{"compound": "TiN/Zn₀.₆₇Mg₀.₃₃O/TiN stack in short circuit ((0001)-oriented wurtzite film, N-terminated (111) electrodes)", "system": "idealized single-domain stack with sharp interfaces, film of 8 cation planes with minority cations ordered in zigzag chains, its in-plane lattice imposed on TiN (NaCl prototype)", "method": "r2SCAN+rVV10", "remark": "not checked against measurements; the electrode is strained by up to 6.1%; an electrode reconstructed; a band edge is near the Fermi level in r2SCAN+rVV10, so carriers may spill into the film", "polarisation perpendicular to the film for its central atomic structure at E = 0, relative to the h-BN-like layered phase [μC cm⁻²]": 84.8, "D at the film center [μC cm⁻²]": 86.5}
{"compound": "TaC/AlN/TaC stack in short circuit ((0001)-oriented wurtzite film, Ta-terminated (111) electrodes)", "system": "MFM stack with abrupt interfaces, single-domain FE of 8 cation layers, rock-salt-phase TaC strained to the FE lattice", "method": "r2SCAN+rVV10", "remark": "not checked against measurements", "polarisation perpendicular to the film for its central atomic structure at E = 0, relative to the h-BN-like layered phase [μC cm⁻²]": 132.7, "D at the film center [μC cm⁻²]": 130.6, "mid-film ε⊥ (vs. bulk clamped to the film's in-plane lattice) [%]": -0.3, "bulk value of the average out-of-plane cation–anion polar shift [angstrom]": 0.59}
{"compound": "ferroelectric Pca2_1 Hf₀.₅Zr₀.₅O₂(001) film sandwiched between W(110) electrodes under short-circuit conditions", "system": "8 cation planes thick, ordered alloy, bcc W strained to fit the film, abrupt single-domain model, polarization counted from cubic fluorite, with Nb in place of all the outermost cations and 1/2 O added for each outermost cation at its top interface, polarized away from the top interface", "method": "r2SCAN+rVV10", "remark": "not checked against measurements", "polarization along the film normal for the mid-film structure at zero electric field, with respect to cubic fluorite [μC cm⁻²]": 57.8, "D at the film center [μC cm⁻²]": 58.4, "mid-film ε⊥ (vs. bulk clamped to the film's in-plane lattice) [%]": -0.2, "bulk value of the average out-of-plane cation–anion polar shift [angstrom]": 0.29}
{"compound": "MFM capacitor at 0 V (ferroelectric: tetragonal P4mm PbTiO₃ (001), both electrodes: Pt (001))", "system": "17-cation-layer film, TiO₂ termination, biaxial epitaxial strain of -3%, fcc-Pt strained to the film lattice, abrupt monodomain model", "method": "r2SCAN+rVV10", "remark": "not checked against measurements", "out-of-plane zero-field polarization of the structure at the film center [μC cm⁻²]": 119.5, "D at the film center [μC cm⁻²]": 119.8, "mid-film ε⊥ (vs. bulk clamped to the film's in-plane lattice) [%]": 0.5, "bulk value of the average out-of-plane cation–anion polar shift [angstrom]": 0.60}
{"compound": "a shorted capacitor of wurtzite Al0.67Sc0.33N (0001) between Al(111) electrodes", "system": "8 cation planes thick, ordered alloy with zigzag chains of the rarer cation, fcc Al strained to fit the film, abrupt single-domain model, with 1/3 N removed and 1/3 O added for each outermost cation at its top interface, polarized away from the top interface", "method": "r2SCAN+rVV10", "remark": "not checked against measurements", "polarisation perpendicular to the film for its central atomic structure at E = 0, relative to the h-BN-like layered phase [μC cm⁻²]": 107.6, "D at the film center [μC cm⁻²]": 108.4, "mid-film ε⊥ (vs. bulk clamped to the film's in-plane lattice) [%]": 0.2, "bulk value of the average out-of-plane cation–anion polar shift [angstrom]": 0.50}
{"compound": "a shorted capacitor of wurtzite Al0.86Sc0.14N (0001) between Pt(111) electrodes", "system": "8 cation planes thick, ordered alloy with zigzag chains of the rarer cation, fcc Pt strained to fit the film, abrupt single-domain model", "method": "r2SCAN+rVV10", "remark": "not checked against measurements", "polarisation perpendicular to the film for its central atomic structure at E = 0, relative to the h-BN-like layered phase [μC cm⁻²]": 124.1, "D at the film center [μC cm⁻²]": 124.7, "mid-film ε⊥ (vs. bulk clamped to the film's in-plane lattice) [%]": 0.0, "bulk value of the average out-of-plane cation–anion polar shift [angstrom]": 0.56}
{"compound": "metal-ferroelectric-metal stack of (001)-oriented Pca2_1 ZrO₂ and Si-terminated NiSi₂(001) at zero bias", "system": "8-cation-plane slab, NiSi₂ in the fluorite structure epitaxially strained to the slab, atomically abrupt contacts, no domain walls, zero of polarization at cubic fluorite", "method": "r2SCAN+rVV10", "remark": "not checked against measurements; the electrode is strained by up to 5.8%; an electrode reconstructed", "polarization along the film normal for the mid-film structure at zero electric field, with respect to cubic fluorite [μC cm⁻²]": 53.9, "D at the film center [μC cm⁻²]": 53.4, "mid-film ε⊥ (vs. bulk clamped to the film's in-plane lattice) [%]": -0.1}
{"compound": "orthorhombic (Pca2_1) HfO₂(001) ferroelectric capacitor with N-terminated ZrN(111) electrodes at zero bias", "system": "thickness: 8 cation planes, electrodes: ZrN (B1) strained to the film, model: abrupt single-domain, P reference: cubic fluorite", "method": "r2SCAN+rVV10", "remark": "not checked against measurements; the electrode is strained by up to 6.9%; an electrode reconstructed", "polarization along the film normal for the mid-film structure at zero electric field, with respect to cubic fluorite [μC cm⁻²]": 67.1, "D at the film center [μC cm⁻²]": 70.1, "mid-film ε⊥ (vs. bulk clamped to the film's in-plane lattice) [%]": -0.5}
{"compound": "MFM capacitor at 0 V (ferroelectric: tetragonal P4mm BaTiO₃ (001), both electrodes: Al (001))", "system": "17 cation planes thick, ending in BaO, fcc Al strained to fit the film, abrupt single-domain model", "method": "r2SCAN+rVV10", "remark": "not checked against measurements; an electrode reconstructed; carriers spilled into the film in r2SCAN+rVV10, so barriers and fields reflect a pinned band edge, not the interface", "out-of-plane zero-field polarization of the structure at the film center [μC cm⁻²]": 8.9}
{"compound": "wurtzite AlN (0001) film sandwiched between short-circuited LaO-terminated LaNiO₃(001) electrodes", "system": "film thickness 8 cation planes, cubic perovskite LaNiO₃ electrodes strained to the film, sharp interfaces, single domain", "method": "r2SCAN+rVV10", "remark": "not checked against measurements; an electrode reconstructed; a band edge is near the Fermi level in r2SCAN+rVV10, so carriers may spill into the film", "polarisation perpendicular to the film for its central atomic structure at E = 0, relative to the h-BN-like layered phase [μC cm⁻²]": 119.7, "D at the film center [μC cm⁻²]": 109.0}
{"compound": "polar o-phase (Pca21) ZrO₂(001) with IrAl(110) top and bottom contacts shorted together", "system": "8 cation layers, mismatch taken up by straining the CsCl-type IrAl, abrupt interfaces, no domain walls, P = 0 taken at cubic fluorite", "method": "r2SCAN+rVV10", "remark": "not checked against measurements", "polarization along the film normal for the mid-film structure at zero electric field, with respect to cubic fluorite [μC cm⁻²]": 58.0, "mid-film ε⊥ (vs. bulk clamped to the film's in-plane lattice) [%]": -0.3, "bulk value of the average out-of-plane cation–anion polar shift [angstrom]": 0.29}
{"compound": "a shorted capacitor of wurtzite Al0.67Sc0.33N (0001) on Pt(111) and under Ti-ended TiN(111)", "system": "8 cation planes thick, ordered alloy with zigzag chains of the rarer cation, fcc Pt and rock-salt TiN strained to fit the film, abrupt single-domain model, polarized away from the top interface", "method": "r2SCAN+rVV10", "remark": "not checked against measurements; the top electrode is strained by up to 5.6%", "polarisation perpendicular to the film for its central atomic structure at E = 0, relative to the h-BN-like layered phase [μC cm⁻²]": 114.1, "D at the film center [μC cm⁻²]": 118.5, "mid-film ε⊥ (vs. bulk clamped to the film's in-plane lattice) [%]": 1.0}
{"compound": "parallel-plate capacitor of wurtzite-type AlN(0001) with both Rh(001) plates grounded", "system": "8 cation layers, fcc rhodium pseudomorphic to the film, single ferroelectric domain, abrupt junctions", "method": "r2SCAN+rVV10", "remark": "not checked against measurements", "polarisation perpendicular to the film for its central atomic structure at E = 0, relative to the h-BN-like layered phase [μC cm⁻²]": 135.0, "D at the film center [μC cm⁻²]": 134.8, "mid-film ε⊥ (vs. bulk clamped to the film's in-plane lattice) [%]": -0.1, "bulk value of the average out-of-plane cation–anion polar shift [angstrom]": 0.59}
{"compound": "a shorted capacitor of wurtzite GaN (0001) between WSi2(110) electrodes", "system": "8 cation planes thick, tetragonal WSi2 strained to fit the film, abrupt single-domain model", "method": "r2SCAN+rVV10", "remark": "not checked against measurements; the electrode is strained by up to 6.1%; an electrode reconstructed", "polarisation perpendicular to the film for its central atomic structure at E = 0, relative to the h-BN-like layered phase [μC cm⁻²]": 135.8, "D at the film center [μC cm⁻²]": 138.4, "mid-film ε⊥ (vs. bulk clamped to the film's in-plane lattice) [%]": 0.0}
{"compound": "NbN/Ga₀.₆₇Sc₀.₃₃N/NbN stack in short circuit ((0001)-oriented wurtzite film, Nb-terminated (111) electrodes)", "system": "idealized single-domain stack with sharp interfaces, film of 8 cation planes with minority cations ordered in zigzag chains, its in-plane lattice imposed on NbN (NaCl prototype)", "method": "r2SCAN+rVV10", "remark": "not checked against measurements; the electrode is strained by up to 6.2%", "polarisation perpendicular to the film for its central atomic structure at E = 0, relative to the h-BN-like layered phase [μC cm⁻²]": 115.2, "D at the film center [μC cm⁻²]": 114.8, "mid-film ε⊥ (vs. bulk clamped to the film's in-plane lattice) [%]": -0.3}
{"compound": "shorted ZrO₂-based FeCAP (Pca21 phase, (111) orientation) with W(111) electrodes", "system": "t = 6 cation planes, W (bcc) strained to film, abrupt, single-domain, P relative to Fm-3m fluorite", "method": "r2SCAN+rVV10", "remark": "not checked against measurements; the electrode is strained by up to 7.2%", "polarization along the film normal for the mid-film structure at zero electric field, with respect to cubic fluorite [μC cm⁻²]": 34.8, "D at the film center [μC cm⁻²]": 35.4, "mid-film ε⊥ (vs. bulk clamped to the film's in-plane lattice) [%]": -0.2}
{"compound": "orthorhombic (Pca2_1) HfO₂(111) ferroelectric capacitor with W-terminated WN(0001) electrodes at zero bias", "system": "6 cation layers, mismatch taken up by straining the NiAs-type WN, abrupt interfaces, no domain walls, P = 0 taken at cubic fluorite", "method": "r2SCAN+rVV10", "remark": "not checked against measurements; the electrode is strained by up to 5.0%", "polarization along the film normal for the mid-film structure at zero electric field, with respect to cubic fluorite [μC cm⁻²]": 38.9, "D at the film center [μC cm⁻²]": 41.1, "mid-film ε⊥ (vs. bulk clamped to the film's in-plane lattice) [%]": -0.1}
{"compound": "short-circuited capacitor of tetragonal P4mm PbTiO₃(001) with Rh-terminated RhAl(001) electrodes", "system": "17 cation planes with TiO₂ outermost, RhAl (structure type CsCl) strained to the film's in-plane cell, sharp-interface monodomain model", "method": "r2SCAN+rVV10", "remark": "not checked against measurements; the electrode is strained by up to 7.8%; carriers spilled into the film in r2SCAN+rVV10, so barriers and fields reflect a pinned band edge, not the interface", "out-of-plane zero-field polarization of the structure at the film center [μC cm⁻²]": 74.8, "D at the film center [μC cm⁻²]": 72.8}
{"compound": "a shorted capacitor of tetragonal (P4mm) PbZr0.5Ti0.5O3 (001) between IrO2-ended SrIrO3(001) electrodes", "system": "17 cation planes thick, ending in PbO, ordered alloy, cubic perovskite SrIrO3 strained to fit the film, abrupt single-domain model", "method": "r2SCAN+rVV10", "remark": "not checked against measurements", "out-of-plane zero-field polarization of the structure at the film center [μC cm⁻²]": 76.4, "mid-film ε⊥ (vs. bulk clamped to the film's in-plane lattice) [%]": -0.7, "bulk value of the average out-of-plane cation–anion polar shift [angstrom]": 0.42}
{"compound": "a shorted capacitor of wurtzite Al0.67Sc0.33N (0001) between Ti-ended TiC(111) electrodes", "system": "8 cation planes thick, ordered alloy with zigzag chains of the rarer cation, rock-salt TiC strained to fit the film, abrupt single-domain model", "method": "r2SCAN+rVV10", "remark": "not checked against measurements; the electrode is strained by up to 7.1%; a band edge is near the Fermi level in r2SCAN+rVV10, so carriers may spill into the film", "polarisation perpendicular to the film for its central atomic structure at E = 0, relative to the h-BN-like layered phase [μC cm⁻²]": 104.1, "D at the film center [μC cm⁻²]": 102.7}
{"compound": "shorted capacitor of monoclinic (P21/c) Hf0.5Zr0.5O2 (001) between Ti-ended TiN(111) electrodes", "system": "8 cation planes thick, ordered alloy, clamped to the polar phase's lattice, twofold axis a along the polar phase's long axis, rock-salt TiN strained to fit the film, abrupt single-domain model", "method": "r2SCAN+rVV10", "remark": "not checked against measurements", "polarization along the film normal for the mid-film structure at zero electric field, with respect to cubic fluorite [μC cm⁻²]": 0.1, "D at the film center [μC cm⁻²]": 0.2, "mid-film ε⊥ (vs. bulk clamped to the film's in-plane lattice) [%]": 1.2}
{"compound": "ferroelectric Pca2_1 ZrO₂(111) film sandwiched between Ru(0001) electrodes under short-circuit conditions", "system": "6-cation-plane film, Ru (hcp) strained to match, abrupt contacts, single-domain state, P vs. cubic fluorite", "method": "r2SCAN+rVV10", "remark": "not checked against measurements", "polarization along the film normal for the mid-film structure at zero electric field, with respect to cubic fluorite [μC cm⁻²]": 35.5, "D at the film center [μC cm⁻²]": 36.3, "mid-film ε⊥ (vs. bulk clamped to the film's in-plane lattice) [%]": 0.0, "bulk value of the average out-of-plane cation–anion polar shift [angstrom]": 0.17}
{"compound": "MFM capacitor at 0 V (ferroelectric: tetragonal P4mm BaTiO₃ (001), both electrodes: Cr (001))", "system": "16 cation planes thick, ending in TiO2 below and BaO above, bcc Cr strained to fit the film, single domain, polarized away from the top interface", "method": "r2SCAN+rVV10", "remark": "not checked against measurements; an interface reacted; carriers spilled into the film in r2SCAN+rVV10, so barriers and fields reflect a pinned band edge, not the interface", "out-of-plane zero-field polarization of the structure at the film center [μC cm⁻²]": 36.8, "D at the film center [μC cm⁻²]": 37.6}
{"compound": "a shorted capacitor of wurtzite GaN (0001) between Ta-ended TaC(111) electrodes", "system": "8 cation planes thick, rock-salt TaC strained to fit the film, single domain", "method": "r2SCAN+rVV10", "remark": "not checked against measurements; an interface reacted; a band edge is near the Fermi level in r2SCAN+rVV10, so carriers may spill into the film", "polarisation perpendicular to the film for its central atomic structure at E = 0, relative to the h-BN-like layered phase [μC cm⁻²]": 133.1, "D at the film center [μC cm⁻²]": 132.2}
{"compound": "a shorted capacitor of wurtzite AlN (0001) between N-ended MoN(0001) electrodes", "system": "8 cation planes thick, NiAs-type MoN strained to fit the film, abrupt single-domain model", "method": "r2SCAN+rVV10", "remark": "not checked against measurements; an electrode reconstructed", "polarisation perpendicular to the film for its central atomic structure at E = 0, relative to the h-BN-like layered phase [μC cm⁻²]": 137.3, "D at the film center [μC cm⁻²]": 139.1, "mid-film ε⊥ (vs. bulk clamped to the film's in-plane lattice) [%]": 0.2}
{"compound": "a shorted capacitor of wurtzite AlN (0001) between Zr-ended ZrB2(0001) electrodes", "system": "8 cation planes thick, AlB2-type ZrB2 strained to fit the film, abrupt single-domain model", "method": "r2SCAN+rVV10", "remark": "not checked against measurements", "polarisation perpendicular to the film for its central atomic structure at E = 0, relative to the h-BN-like layered phase [μC cm⁻²]": 140.5, "D at the film center [μC cm⁻²]": 145.6, "mid-film ε⊥ (vs. bulk clamped to the film's in-plane lattice) [%]": 0.4, "bulk value of the average out-of-plane cation–anion polar shift [angstrom]": 0.59}
{"compound": "short-circuited TiB₂/wz-AlN/TiB₂ heterostructure (B-terminated electrodes, all layers (0001)-oriented)", "system": "thickness = 8 cation planes, misfit strain applied to the AlB₂-type TiB₂ electrodes, abrupt interfaces and a single domain assumed", "method": "r2SCAN+rVV10", "remark": "not checked against measurements", "polarisation perpendicular to the film for its central atomic structure at E = 0, relative to the h-BN-like layered phase [μC cm⁻²]": 138.3, "D at the film center [μC cm⁻²]": 141.2, "mid-film ε⊥ (vs. bulk clamped to the film's in-plane lattice) [%]": 0.3, "bulk value of the average out-of-plane cation–anion polar shift [angstrom]": 0.59}
{"compound": "a shorted capacitor of polar (Pca21) Hf0.5Zr0.5O2 (001) between Si-ended CoSi2(001) electrodes", "system": "8 cation planes thick, ordered alloy, fluorite-type CoSi2 strained to fit the film, abrupt single-domain model, polarization counted from cubic fluorite", "method": "r2SCAN+rVV10", "remark": "not checked against measurements; the electrode is strained by up to 5.1%", "polarization along the film normal for the mid-film structure at zero electric field, with respect to cubic fluorite [μC cm⁻²]": 55.1, "D at the film center [μC cm⁻²]": 54.9, "mid-film ε⊥ (vs. bulk clamped to the film's in-plane lattice) [%]": 0.0}
{"compound": "a shorted capacitor of tetragonal (P4mm) BaTiO3 (001) between TiC(001) electrodes", "system": "17 cation planes thick, ending in TiO2, rock-salt TiC strained to fit the film, abrupt single-domain model", "method": "r2SCAN+rVV10", "remark": "not checked against measurements; the electrode is strained by up to 8.2%; carriers spilled into the film in r2SCAN+rVV10, so barriers and fields reflect a pinned band edge, not the interface", "out-of-plane zero-field polarization of the structure at the film center [μC cm⁻²]": 22.3, "D at the film center [μC cm⁻²]": 21.1}
{"compound": "short-circuited SrRuO₃/PbTiO₃/SrRuO₃ (001) capacitor with a tetragonal P4mm film and RuO₂-terminated electrodes", "system": "PbO-terminated film of 21 cation planes, cubic perovskite SrRuO₃ electrodes coherently strained to the film, sharp interfaces, monodomain", "method": "r2SCAN+rVV10", "remark": "not checked against measurements; carriers spilled into the film in r2SCAN+rVV10, so barriers and fields reflect a pinned band edge, not the interface", "out-of-plane zero-field polarization of the structure at the film center [μC cm⁻²]": 75.3, "D at the film center [μC cm⁻²]": 73.2}
{"compound": "MFM capacitor at 0 V (ferroelectric: tetragonal P4mm PbTiO₃ (001), both electrodes: Pd (001))", "system": "17 cation planes thick, ending in PbO, fcc Pd strained to fit the film, abrupt single-domain model", "method": "r2SCAN+rVV10", "remark": "not checked against measurements", "out-of-plane zero-field polarization of the structure at the film center [μC cm⁻²]": 81.8, "D at the film center [μC cm⁻²]": 80.4, "mid-film ε⊥ (vs. bulk clamped to the film's in-plane lattice) [%]": -1.2, "bulk value of the average out-of-plane cation–anion polar shift [angstrom]": 0.41}
{"compound": "TiN/Al₀.₆₇Sc₀.₃₃N/TiN stack in short circuit ((0001)-oriented wurtzite film, Ti-terminated (111) electrodes)", "system": "8 cation planes thick, ordered alloy with zigzag chains of the rarer cation, at -2% biaxial strain, rock-salt TiN strained to fit the film, abrupt single-domain model", "method": "r2SCAN+rVV10", "remark": "not checked against measurements; the electrode is strained by up to 7.5%", "polarisation perpendicular to the film for its central atomic structure at E = 0, relative to the h-BN-like layered phase [μC cm⁻²]": 124.5, "D at the film center [μC cm⁻²]": 127.8, "mid-film ε⊥ (vs. bulk clamped to the film's in-plane lattice) [%]": 0.5}